Computed values

When PbP2N4 in Cm is calculated with r2SCAN+rVV10, the pressure dependence of the mean index of refraction d⟨n⟩/dP is 1.67 10⁻³ per GPa, the largest stress-optical coefficient is 18.03 per TPa, the maximum acousto-optic figure of merit M2 for longitudinal waves is 2.30 10⁻¹⁵ s³/kg and the maximum Brillouin figure of merit n⁷p²/(ρv) is 202.5 10⁻⁹ m² s/kg.
We ran r2SCAN+rVV10 on Cs2Se3S2 in Cmc2_1 and found that its pressure dependence of the mean index of refraction d⟨n⟩/dP is 55.81 10⁻³ per GPa, its largest stress-optical coefficient is 146.98 per TPa, its maximum acousto-optic figure of merit M2 for longitudinal waves is 396.62 10⁻¹⁵ s³/kg and its maximum Brillouin figure of merit n⁷p²/(ρv) is 4770 10⁻⁹ m² s/kg.
We ran DFT-r2SCAN on Ba2H3I in P-3m1 and found that its pressure dependence of the mean index of refraction d⟨n⟩/dP is 21.03 10⁻³ per GPa, its largest stress-optical coefficient is 17.89 per TPa and its maximum acousto-optic figure of merit M2 for longitudinal waves is 19.9 10⁻¹⁵ s³/kg.
When the rubidium lutetium selenide RbLuSe2 in R-3m is calculated with DFT-r2SCAN, the pressure dependence of the mean index of refraction d⟨n⟩/dP is 14.19 10⁻³ per GPa, the largest stress-optical coefficient is 10.28 per TPa and the maximum acousto-optic figure of merit M2 for longitudinal waves is 9.61 10⁻¹⁵ s³/kg.
We ran DFT-r2SCAN on RbClF in I4/mmm and found that its pressure dependence of the mean index of refraction d⟨n⟩/dP is 19.39 10⁻³ per GPa, its largest stress-optical coefficient is 36.99 per TPa and its maximum acousto-optic figure of merit M2 for longitudinal waves is 18.89 10⁻¹⁵ s³/kg.
We ran r2SCAN+rVV10 on LiInGeS4 in I-4 and found that its pressure dependence of the mean index of refraction d⟨n⟩/dP is 26.63 10⁻³ per GPa, its largest stress-optical coefficient is 25.71 per TPa, its maximum acousto-optic figure of merit M2 for longitudinal waves is 31.92 10⁻¹⁵ s³/kg and its maximum Brillouin figure of merit n⁷p²/(ρv) is 979 10⁻⁹ m² s/kg.
We ran r2SCAN+rVV10 on the sodium silver sulfide Na3AgS2 in Ibam and found that its pressure dependence of the mean index of refraction d⟨n⟩/dP is 9.85 10⁻³ per GPa, its largest stress-optical coefficient is 15 per TPa, its maximum acousto-optic figure of merit M2 for longitudinal waves is 9.45 10⁻¹⁵ s³/kg and its maximum Brillouin figure of merit n⁷p²/(ρv) is 166 10⁻⁹ m² s/kg.
We ran r2SCAN+rVV10 on tetragonal PbTeO3 and found that its pressure dependence of the mean index of refraction d⟨n⟩/dP is 27.26 10⁻³ per GPa, its largest stress-optical coefficient is 10.31 per TPa, its maximum acousto-optic figure of merit M2 for longitudinal waves is 40.8 10⁻¹⁵ s³/kg and its maximum Brillouin figure of merit n⁷p²/(ρv) is 785.8 10⁻⁹ m² s/kg.
When the barium aluminum telluride BaAl2Te4 in P4/nbm is calculated with r2SCAN+rVV10, the pressure dependence of the mean index of refraction d⟨n⟩/dP is 47.78 10⁻³ per GPa, the largest stress-optical coefficient is 30.26 per TPa, the maximum acousto-optic figure of merit M2 for longitudinal waves is 77.96 10⁻¹⁵ s³/kg and the maximum Brillouin figure of merit n⁷p²/(ρv) is 1612 10⁻⁹ m² s/kg.
We ran r2SCAN+rVV10 on ferroelectric KH2PO4 and found that its pressure dependence of the mean index of refraction d⟨n⟩/dP is 11.41 10⁻³ per GPa, its largest stress-optical coefficient is 14.4 per TPa, its maximum acousto-optic figure of merit M2 for longitudinal waves is 4.58 10⁻¹⁵ s³/kg and its maximum Brillouin figure of merit n⁷p²/(ρv) is 140.3 10⁻⁹ m² s/kg.
We ran r2SCAN+rVV10 on the cesium gold fluoride CsAuF3 in I4/mmm and found that its pressure dependence of the mean index of refraction d⟨n⟩/dP is 231.35 10⁻³ per GPa, its largest stress-optical coefficient is 523.8 per TPa, its maximum acousto-optic figure of merit M2 for longitudinal waves is 11115.7 10⁻¹⁵ s³/kg and its maximum Brillouin figure of merit n⁷p²/(ρv) is 94788.3 10⁻⁹ m² s/kg.
When the potassium thallium oxide KTlO in C2/m is calculated with r2SCAN+rVV10, the pressure dependence of the mean index of refraction d⟨n⟩/dP is 20.95 10⁻³ per GPa, the largest stress-optical coefficient is 31.1 per TPa, the maximum acousto-optic figure of merit M2 for longitudinal waves is 42.05 10⁻¹⁵ s³/kg and the maximum Brillouin figure of merit n⁷p²/(ρv) is 551.4 10⁻⁹ m² s/kg.
When CsBO2 in R-3c is calculated with r2SCAN+rVV10, the pressure dependence of the mean index of refraction d⟨n⟩/dP is 17.85 10⁻³ per GPa, the largest stress-optical coefficient is 7.9 per TPa, the maximum acousto-optic figure of merit M2 for longitudinal waves is 13.81 10⁻¹⁵ s³/kg and the maximum Brillouin figure of merit n⁷p²/(ρv) is 157.8 10⁻⁹ m² s/kg.
We ran DFT-r2SCAN on CsGeH3 in R3m and found that its pressure dependence of the mean index of refraction d⟨n⟩/dP is 101.52 10⁻³ per GPa, its largest stress-optical coefficient is 26.59 per TPa, its maximum acousto-optic figure of merit M2 for longitudinal waves is 219.77 10⁻¹⁵ s³/kg and its maximum Brillouin figure of merit n⁷p²/(ρv) is 1557.1 10⁻⁹ m² s/kg.
When Cs2PbGeBr6 in P2_1/m is calculated with r2SCAN+rVV10, the pressure dependence of the mean index of refraction d⟨n⟩/dP is 83.69 10⁻³ per GPa, the largest stress-optical coefficient is 17.49 per TPa, the maximum acousto-optic figure of merit M2 for longitudinal waves is 203.6 10⁻¹⁵ s³/kg and the maximum Brillouin figure of merit n⁷p²/(ρv) is 1228.5 10⁻⁹ m² s/kg.
When the thallium tantalum chloride TlTaCl6 in R-3 is calculated with r2SCAN+rVV10, the pressure dependence of the mean index of refraction d⟨n⟩/dP is 62.33 10⁻³ per GPa, the largest stress-optical coefficient is 65.44 per TPa, the maximum acousto-optic figure of merit M2 for longitudinal waves is 190.6 10⁻¹⁵ s³/kg and the maximum Brillouin figure of merit n⁷p²/(ρv) is 762.4 10⁻⁹ m² s/kg.